First-principles data

compound & space group & case & method & remark & result \\
\hline
monoclinic Eu$_{2}$Ca$_{4}$Sn$_{5}$Pb$_{3}$ & #5 & - & HSE06 & - & density of states within about 0.4 eV of the Fermi level 0.372 states/eV per atom; spin polarisation near the Fermi level 1.58 %; largest spin moment on one atom 7.005 μB \\
tetragonal V$_{4}$CoNi$_{4}$ & #139 & - & PET-OMat-S (machine-learned potential) & - & bulk modulus 200 GPa \\
Ta3W4Mo & R3 & neutral W-on-Ta antisite, 32-atom cell & HISS & - & density of states within about 0.4 eV of the Fermi level 0.591 states/eV per atom \\
cubic TiPdNiSn & #216 & (110) face, d$_{slab}$ = 8.8 Å & HSE06 & - & density of states within about 0.2 eV of the Fermi level 0.528 states/eV per atom \\
orthorhombic RbLiBr$_{2}$ & #71 & (100) face, d$_{slab}$ = 10.7 Å & PBEsol & - & ionization potential 5.9 eV \\
tetragonal MgSc$_{3}$Pd$_{12}$ & #123 & neutral V$_\text{Pd}$ (site 4 of 5), periodic cell with 32 atoms & SOGGA & - & density of states within about 0.4 eV of the Fermi level 0.751 states/eV per atom \\
rhombohedral BaCu$_{4}$As$_{2}$ & #166 & - & PBEsol & - & formation energy -0.4 eV/atom \\
ZnHg3SSeTe2 & Fmm2 & - & r²SCAN & - & mean distance from Hg to its 4 nearest neighbours 2.745 Å \\
monoclinic InAl$_{2}$N$_{2}$As & #8 & neutral N$_\text{As}$ (next to 3 Al and 1 In), periodic cell with 36 atoms & PBEsol & - & density of states within about 0.4 eV of the Fermi level 0.065 states/eV per atom \\
TaRh2Al & - & (110) film, about 10 Å thick, with Ga for the outermost Al & HISS & - & work function 4.6 eV \\
orthorhombic YSnSi & #43 & - & HSE06 & - & density of states within about 0.4 eV of the Fermi level 0.349 states/eV per atom \\
rhombohedral Ba$_{2}$AuO$_{2}$I & #166 & (11$\bar{2}$0) face, d$_{slab}$ = 10.8 Å & revTPSS & - & ionization potential 3.8 eV \\
trigonal GaBP$_{2}$ & #156 & - & PET-OMat-S+D3(BJ) (machine-learned potential) & - & shear modulus (Hill average) 71.02 GPa; Young's modulus (Hill average) 175.4 GPa; elastic constant C11 196.5 GPa; elastic constant C12 51.52 GPa; elastic constant C13 53.51 GPa; elastic constant C33 301.2 GPa \\
orthorhombic HfAg$_{7}$Au & #44 & - & MACE-MPA-0 (machine-learned potential) & - & shear modulus (Hill average) 26.58 GPa; Young's modulus (Hill average) 72.69 GPa; highest zone-centre vibration of the computed cell 139.7 cm⁻¹; energy of mixing from HfAu8 and HfAg8 in the I4/mmm structure -15.52 meV/atom; Poisson's ratio (Hill average) 0.368; longitudinal speed of sound in a polycrystal 3.334 km/s \\
B2 NpAs & - & (110) face, d$_{slab}$ = 7.3 Å & MS-PBEl & - & work function 3.6 eV \\
Li2AgTlCl6 & R3 & - & HISS+SOC & doubtful & computed widest gap near the Fermi level 3.247 eV \\
rhombohedral Cs$_{3}$Na$_{3}$As$_{2}$ & #166 & Si$_\text{As}$, substitution level 1/8 & RS-DDH & doubtful: the cell's symmetry or starting geometry may have kept it from a lower structure & computed gap between filled and empty levels 0.475 eV \\
In12GaSn3 & P4/mmm & neutral In vacancy (site 5 of 5), 32-atom cell, from the pure elements & LDA & doubtful: it includes the strain energy of another functional's geometry & formation energy 0.5 eV \\
FePdNi6 & P-6m2 & neutral Ni vacancy (site 2 of 2), 24-atom cell, from the pure elements & BEEF-vdW & doubtful: it includes the strain energy of another functional's geometry & formation energy 1.0 eV \\
tetragonal Ti$_{2}$FeIr$_{2}$PdAl$_{2}$ & #115 & - & r²SCAN & - & density of states within about 0.4 eV of the Fermi level 0.457 states/eV per atom; spin polarisation near the Fermi level 21.50 %; largest spin moment on one atom 1.650 μB \\
rhombohedral KBiSe$_{2}$ & #160 & - & HLE16 & - & mean electronic relative permittivity 6.939; long-wavelength refractive index (mean over directions) 2.634; birefringence (extraordinary less ordinary index) -0.863 \\
HfSnSe2Te2 & C2/m & (100) surface, 12.4 Å film & r2SCAN-L & - & work function 5.5 eV \\
rhombohedral Ta$_{3}$Nb$_{4}$C$_{7}$ & #166 & - & PET-MAD-S 1.6 (machine-learned potential) & - & bulk modulus 232 GPa \\
orthorhombic TiV$_{2}$SnO & #63 & - & LDA & - & density of states within about 0.4 eV of the Fermi level 0.725 states/eV per atom \\
cubic Rb$_{2}$NaNiF$_{6}$ & #225 & (110) face, d$_{slab}$ = 5.9 Å & r2SCAN+rVV10 & - & computed band gap 1.2 eV \\
B20 NiSi & #198 & Al$_\text{Si}$, substitution level 1/16 & PBEsol & - & substitution energy -0.8 eV \\
PtNi5 & P-3m1 & (10-10) surface, 6.6 Å film & HSE06 & - & magnetic moment 0.8 μB/atom \\
triclinic Cd$_{5}$Hg$_{2}$Se$_{7}$ & #1 & - & r²SCAN & - & computed widest gap near the Fermi level 0.502 eV; computed gap between filled and empty levels 0.502 eV \\
monoclinic HfH$_{2}$S$_{2}$ & #12 & - & HSE06+D3(BJ) & - & computed band gap 2.1 eV \\
orthorhombic Y$_{4}$CS$_{2}$ & #65 & - & r²SCAN & - & density of states within about 0.4 eV of the Fermi level 0.459 states/eV per atom \\
monoclinic Ca$_{3}$Ni$_{2}$Ga$_{4}$ & #12 & - & PBEsol & - & density of states within about 0.2 eV of the Fermi level 0.561 states/eV per atom; shear modulus (Hill average) 23.75 GPa; Young's modulus (Hill average) 62.67 GPa; Poisson's ratio (Hill average) 0.319; longitudinal speed of sound in a polycrystal 4.301 km/s; transverse speed of sound in a polycrystal 2.216 km/s \\
monoclinic Ga$_{5}$AlN$_{2}$As$_{4}$ & #8 & Te$_\text{As}$ (site 4 of 4), substitution level 1/12 & r²SCAN & - & density of states within about 0.4 eV of the Fermi level 0.102 states/eV per atom \\